compound; space group; system; experiment; theory; theoretical Eg (direct) [eV]
PtS2; -; sheet; -; GFN1-xTB (tight binding); 1.572
LaSi2TaO8; I-4m2; -; -; PBE0@PBE; 5.857
SiGeO4; Cmmm; -; -; GW (G0W0@PBE); 5.051
Al4F3N3; C2; -2% biaxial strain in the (001) plane; -; PBEsol; 3.098
antifluorite magnesium germanide; -; -; smallest direct gap 1.64 eV; HSEsol; 1.712
ordered In0.25Ga0.75Se0.5S0.5; P3m1; at 1 GPa; -; optB86b-vdW; 0.922
GeO6Si2; C2; -0.75% uniaxial strain along [001]; -; HSE06@PBE; 6.691
ordered Mg0.5Zn0.5SnO3; R3; +2.4% biaxial strain in the (0001) plane, other dimensions held; -; HSE06@PBE; 3.530
gallium nitride; -; +1% uniaxial strain along [0001]; unstrained GaN (2H, P63mc): band gap 3.4 eV; GW (G0W0@PBE); 3.024
Ga3S2Te; -; two-dimensional crystal, +3% uniaxial strain in its plane, at right angles to a shortest lattice vector; -; GLLB-SC; 2.326
ordered CuGa0.5Al0.5O2; P-3m1; +2.4% biaxial strain in the (10-10) plane; -; LDA+U; 2.473
Ga6S2SeTe3; -; two-dimensional crystal; -; HSE06@PBE; 2.248